## Sc4AsS3 (I4/mmm), (001) surface, ending in Sc2S2 over Sc2AsS
r2SCAN results
E_vac − EF: 2.63 eV

## CaCo0.25Mg0.75Si2O6 (C2/c), random alloy
r2SCAN+U results
volume per atom: 11.0 Å3/atom

## As₄Be₂GeSn (I-4, no. 82), Hᵢ
r2SCAN with HSE06 band edges results
(+1/-1) CTL above the VBM: 0.84 eV
(+1/-1) CTL below the CBM: 0.46 eV

## silicon (Si), Coᵢ migration, neutral charge state, unpaired electrons: 1
HSE06 results
migration barrier for 3D diffusion: 0.19 eV

## Y2MnCrO6 (P21/c), (10-1) surface, ending in 2 O over O
r2SCAN+U results
average surface energy: 1.48 J/m2
average isotropic surface stress (positive = tensile): 1.2 N/m

## SeTeZn₂ (P-4m2, no. 115), V_Se, growth conditions most conducive to defect formation
r2SCAN+rVV10 with HSE06 band edges results
defect formation energy at the valence band maximum (q = +2): 0.27 eV
defect formation energy at the valence band maximum (q = +1): 1.70 eV
defect formation energy at the valence band maximum (q = 0): 2.13 eV

## I₁₀La₆Os(001) (P-1, no. 2), I termination above I and I
r2SCAN+rVV10 results
mean of the two principal surface stresses (tension positive): 0.0 N/m

## hexagonal boron nitride, nearest-neighbor V_B–Be_B pair
HSE06 results
remark: Be_B–v_B(-4) may not be converged; Be_B–v_B can rearrange into a lower defect; v_B(-3) may not be converged; v_B can rearrange into a lower defect
association energy (Fermi level at the conduction band minimum, energy cost of separating the pair): -1.49 eV

## Bi₂BrO₄Tb (P4/mmm, no. 123), Se_Br
r2SCAN with HSE06 band edges results
remark: further charges may be stable
zero-phonon line for electron capture in charge state 0: 1.19 eV
Franck–Condon shift for electron capture at charge 0: 0.40 eV
average vibrational quantum for electron capture by a centre of charge 0: 36 meV
lower bound on the Huang–Rhys factor S for electron capture in charge state 0: 11.3
classical energy barrier to non-radiative electron capture by the defect in charge state 0: 0.38 eV
peak emission energy Eem for electron capture at charge 0 (if radiative): 0.79 eV

## HZO (HfZrO₄) (Pc, no. 7), nearest-neighbor La_Hf–Al_Zr pair, ordered arrangement of the alloy atoms
HSE06 results
remark: the host may rearrange around Al_Zr–La_Hf(+1)
net spin moment at charge +1: 1 μB

## Ba₂O₆SbSc (Fm-3m, no. 225), Mg_Sc
r2SCAN with HSE06 band edges results
remark: further charges may be stable
zero-phonon line for electron capture in charge state 0: 4.67 eV
Franck–Condon shift for electron capture at charge 0: 0.91 eV
average vibrational quantum for electron capture by a centre of charge 0: 54 meV
lower bound on the Huang–Rhys factor S for electron capture in charge state 0: 16.8
classical energy barrier to non-radiative electron capture by the defect in charge state 0: 3.91 eV
peak emission energy Eem for electron capture at charge 0 (if radiative): 3.77 eV

## bcc cesium(110), half a plane of Cs termination above Cs
r2SCAN results
mean of the two principal surface stresses (tension positive): 0.0 N/m

## O₁₈Ru₇Sr₂ (P-1, no. 2), paired Ru-on-Sr and Sr-on-Ru antisites, charge: 0
r2SCAN results
remark: ends as another defect, in which an exchanged atom lies far from the site that it was given
E_f (close antisite pair): 4.41 eV

## OsTm₃(010) (Pnma, no. 62), Tm termination above TmOs
r2SCAN results
E_vac − EF: 2.73 eV

## Ca₄Ga₃Ir(010) (Pmm2, no. 25), Ca₂IrGa termination above Ca₂Ga₂
r2SCAN results
E_vac − EF: 3.10 eV

## Mg2SnSiP4 (I-4), Ni on Sn's site
r2SCAN with HSE06 band edges results
(+2/+1) CTL above the VBM: 0.06 eV
(+2/+1) CTL below the CBM: 2.28 eV
(+1/0) CTL above the VBM: 0.45 eV
(+1/0) CTL below the CBM: 1.89 eV
(0/-1) CTL above the VBM: 0.84 eV
(0/-1) CTL below the CBM: 1.50 eV

## cubic diamond (carbon), nearest-neighbor Hᵢ–V_C pair
HSE06 results
association energy (Fermi level at the valence band maximum, energy cost of separating the pair): 4.13 eV
association energy (Fermi level in the middle of the gap, energy cost of separating the pair): 6.03 eV
association energy (neutral pair from neutral constituents, energy cost of separating the pair): 6.15 eV

## Co2HfAl (Fm-3m), (100) surface, ending in half a plane of Co over HfAl
r2SCAN results
perpendicular relaxation of the outermost cobalt atoms away from the slab's central plane: -0.20 Å

## AlGaMn₂Ni₄(100) (P4/mmm, no. 123), MnNi₂Ga termination above MnNi₂Al and, on the other side, MnNi₂Al termination above MnNi₂Ga
r2SCAN results
average surface energy: 1.97 J/m2
average isotropic surface stress (positive = tensile): 2.9 N/m

## 4H-silicon carbide, Li_Si, at (0, 0, 0), Wyckoff 2a
DD-RSH-CAM results
ZPL energy for hole capture by the -2 charge state: 1.76 eV
relaxation energy for hole capture in charge state -2: 0.35 eV
avg. phonon energy (h⁺ capture at q = -2): 77 meV
lower-bound Huang-Rhys factor for capture of a hole by the defect with charge -2: 4.6
classical nonradiative hole-trapping barrier (defect charge -2 before capture): 1.39 eV
peak emission energy Eem for hole capture at charge -2 (if radiative): 1.40 eV

## Al₁₂Ru₄Y₃(0001) (P6₃/mmc, no. 194), Y₃Al₄ termination above 3 Al
r2SCAN results
E_vac − EF: 3.95 eV

## Ba4Zr3O10 (I4/mmm), interstitial Zr
DD-RSH-CAM results
remark: further charges may be stable
(+4/0) CTL above the VBM: 5.24 eV
(+4/0) CTL below the CBM: 0.67 eV
(0/-1) CTL above the VBM: 5.26 eV
(0/-1) CTL below the CBM: 0.64 eV

## chalcopyrite ZnGeP2 (I-42d), interstitial H
HSE06 results
(+1/-1) CTL above the VBM: 1.33 eV
(+1/-1) CTL below the CBM: 0.56 eV

## FK₃O₄Se (I4/mcm, no. 140), Ba_K, at (0, 0, 0.25), Wyckoff 4a
HSE06 results
remark: further charges may be stable
(+1/-1) CTL above the VBM: 5.26 eV
(+1/-1) CTL below the CBM: 0.95 eV

## B₂O₁₆PtS₄(100) (P-1, no. 2), O termination above SO₂
r2SCAN+rVV10 results
perpendicular relaxation of the outermost oxygen atoms away from the slab's central plane: 0.03 Å

## HgGa4As4Se (R3m), Ga on Hg's site
HSE06 results
(+1/0) CTL above the VBM: 0.98 eV
(+1/0) CTL below the CBM: 0.00 eV

## (Ga₀.₆₂₅As₀.₃₇₅)₂O₃ (C2/m, no. 12), chemically disordered alloy
r2SCAN results
remark: The cell didn't keep the structure that is given, since its atoms moved up to 1.5 Å from their sites, so its values are those of a distorted form
enthalpy of mixing: 59.2 meV/atom
mixing enthalpy interaction parameter: 0.631 eV per shared site
crystal density: 5.21 g/cm³
relative volume deviation from Vegard's law: -2.3 %

## H₆LiN₃Na₂ (P4₂/m, no. 84), C_N, on the crystallographic 8k site with (x, y, z) = (0.2, 0.72, 0.34)
r2SCAN with HSE06 band edges results
luminescence band width at room temperature for capture of a hole by the defect with charge -1: 0.71 eV

## CrVO4-type indium phosphate, Zr_In
r2SCAN with HSE06 band edges results
remark: further charges may be stable
luminescence band width at room temperature for capture of a hole by the defect with charge 0: 0.72 eV

## strontium metaniobate (SrNb₂O₆) (C2/m, no. 12), (20-1) surface plane, O termination above Nb
r2SCAN results
perpendicular relaxation of the outermost oxygen atoms away from the slab's central plane: -0.33 Å

## Ti6Si2P (P-62m), (0001) surface, ending in Ti3Si2 over Ti3P and, on the other side, ending in Ti3P over Ti3Si2
r2SCAN results
average surface energy: 2.31 J/m2
average isotropic surface stress (positive = tensile): 1.3 N/m

## O₆PtSr₃Zn (R-3c, no. 167), Zn_Sr, growth conditions most conducive to defect formation
r2SCAN with HSE06 band edges results
remark: further charges may be stable
defect formation energy at the valence band maximum (q = +1): 1.05 eV
defect formation energy at the valence band maximum (q = 0): 1.64 eV